Ni3Si (space group Pm-3m) was studied in r²SCAN (remark: not checked against measurements), where its open-sheet share of the Fermi surface area equals 58 % and its closed electron pockets, proportion of FS area equals 42 %.

niobium monosulfide (NbS) (space group P-6m2, no. 187) was studied in r²SCAN (remark: not checked against measurements), where its open-sheet share of the Fermi surface area equals 81 % and its closed electron pockets, proportion of FS area equals 19 %.

copper disulfide (CuS2) (space group Pnnm, no. 58) was studied in r²SCAN (remark: not checked against measurements), where its open-sheet share of the Fermi surface area equals 88 % and its contribution of closed hole sheets to the total Fermi surface area equals 12 %.

Within r²SCAN, Hf2Pd2In (space group P4/mbm) (remark: not checked against measurements; the lattice has imaginary phonons at 295 K in one or more functionals) is found to have an open-sheet share of the Fermi surface area of 84 % and a contribution of closed hole sheets to the total Fermi surface area of 16 %.

Mo3Ir (space group Pm-3n, no. 223) was studied in r²SCAN (remark: not checked against measurements; the lattice has imaginary phonons at 295 K in one or more functionals), where its open-sheet share of the Fermi surface area equals 71 %, its contribution of closed hole sheets to the total Fermi surface area equals 10 % and its closed electron pockets, proportion of FS area equals 16 %.

C54-titanium disilicide (axes labelled so that c > b > a) was studied in r²SCAN (remark: not checked against measurements), where its open-sheet share of the Fermi surface area equals 41 %, its closed electron pockets, proportion of FS area equals 35 % and its contribution of closed hole sheets to the total Fermi surface area equals 23 %.

Ca2Pd3Ge (space group R-3m) was studied in r²SCAN (remark: not checked against measurements), where its contribution of closed hole sheets to the total Fermi surface area equals 40 % and its closed electron pockets, proportion of FS area equals 60 %.

Within r²SCAN, Heusler LuCu2In (remark: not checked against measurements) is found to have a contribution of closed hole sheets to the total Fermi surface area of 57 % and a closed electron pockets, proportion of FS area of 43 %.

LiIr (space group P-6m2, no. 187) was studied in r²SCAN (remark: not checked against measurements), where its open-sheet share of the Fermi surface area equals 100 %.

Within r²SCAN, B2 TiRh (space group Pm-3m, no. 221) (remark: not checked against measurements; the lattice has imaginary phonons at 295 K in one or more functionals) is found to have an open-sheet share of the Fermi surface area of 76 % and a closed electron pockets, proportion of FS area of 24 %.

Within r²SCAN, elemental silver (Ag) (space group Fm-3m, no. 225) (remark: not checked against measurements) is found to have an open-sheet share of the Fermi surface area of 100 %.

Within r²SCAN, Cu2Al3 (space group P-3m1, no. 164) (remark: not checked against measurements) is found to have an open-sheet share of the Fermi surface area of 79 % and a contribution of closed hole sheets to the total Fermi surface area of 20 %.

Pd2B (space group Pnnm, no. 58) was studied in r²SCAN (remark: not checked against measurements), where its open-sheet share of the Fermi surface area equals 100 %.

Within r²SCAN, rhodium monoboride (RhB) (space group P63/mmc, no. 194) (remark: not checked against measurements) is found to have a contribution of closed hole sheets to the total Fermi surface area of 55 % and an open-sheet share of the Fermi surface area of 45 %.

L10 TiGa was studied in r²SCAN (remark: not checked against measurements), where its open-sheet share of the Fermi surface area equals 99 %.

Within r²SCAN, metallic lithium (Li) (space group Im-3m, no. 229) (remark: not checked against measurements) is found to have a closed electron pockets, proportion of FS area of 100 %.

tetragonal tungsten disilicide was studied in r²SCAN (remark: not checked against measurements), where its closed electron pockets, proportion of FS area equals 50 % and its contribution of closed hole sheets to the total Fermi surface area equals 50 %.

rock-salt tin monophosphide was studied in r²SCAN (remark: not checked against measurements), where its closed electron pockets, proportion of FS area equals 100 %.

Cu2HfIn (space group Fm-3m) was studied in r²SCAN (remark: not checked against measurements), where its open-sheet share of the Fermi surface area equals 100 %.

Within r²SCAN, L12 Zr3Al (remark: not checked against measurements) is found to have an open-sheet share of the Fermi surface area of 71 % and a contribution of closed hole sheets to the total Fermi surface area of 29 %.

Within r²SCAN, hexagonal close-packed rhenium (remark: not checked against measurements; the lattice has imaginary phonons at 295 K in one or more functionals) is found to have an open-sheet share of the Fermi surface area of 72 %, a closed electron pockets, proportion of FS area of 8 % and a contribution of closed hole sheets to the total Fermi surface area of 19 %.

Within r²SCAN, orthorhombic PtSi (space group Pnma) (remark: not checked against measurements; the lattice has imaginary phonons at 295 K in one or more functionals) is found to have an open-sheet share of the Fermi surface area of 51 % and a closed electron pockets, proportion of FS area of 49 %.

D022 NbPd3 (space group I4/mmm, no. 139) was studied in r²SCAN (remark: not checked against measurements), where its open-sheet share of the Fermi surface area equals 79 %, its contribution of closed hole sheets to the total Fermi surface area equals 12 % and its closed electron pockets, proportion of FS area equals 9 %.

Within r²SCAN, D022 HfGa3 (remark: not checked against measurements) is found to have an open-sheet share of the Fermi surface area of 72 % and a contribution of closed hole sheets to the total Fermi surface area of 28 %.

full-Heusler LiRhGa2 was studied in r²SCAN (remark: not checked against measurements), where its open-sheet share of the Fermi surface area equals 84 % and its contribution of closed hole sheets to the total Fermi surface area equals 16 %.

Heusler Pd2ZrAl was studied in r²SCAN (remark: not checked against measurements; the lattice has imaginary phonons at 295 K in one or more functionals), where its open-sheet share of the Fermi surface area equals 76 %, its closed electron pockets, proportion of FS area equals 13 % and its contribution of closed hole sheets to the total Fermi surface area equals 11 %.

B19 MoRh (space group Pmma) was studied in r²SCAN (remark: not checked against measurements; the lattice has imaginary phonons at 295 K in one or more functionals), where its open-sheet share of the Fermi surface area equals 56 % and its contribution of closed hole sheets to the total Fermi surface area equals 44 %.

dizirconium silicide (Zr2Si) (space group I4/mcm, no. 140) was studied in r²SCAN (remark: not checked against measurements), where its open-sheet share of the Fermi surface area equals 52 % and its contribution of closed hole sheets to the total Fermi surface area equals 47 %.

CrB-type niobium monoboride (space group Cmcm, no. 63) was studied in r²SCAN (remark: not checked against measurements), where its open-sheet share of the Fermi surface area equals 99 %.

Ta3AlC2 MAX phase was studied in r²SCAN (remark: not checked against measurements), where its contribution of closed hole sheets to the total Fermi surface area equals 47 % and its closed electron pockets, proportion of FS area equals 52 %.

CsCl-type ruthenium aluminide was studied in r²SCAN (remark: not checked against measurements), where its contribution of closed hole sheets to the total Fermi surface area equals 68 % and its open-sheet share of the Fermi surface area equals 32 %.

L12 TaRh3 was studied in r²SCAN (remark: not checked against measurements), where its contribution of closed hole sheets to the total Fermi surface area equals 54 % and its closed electron pockets, proportion of FS area equals 46 %.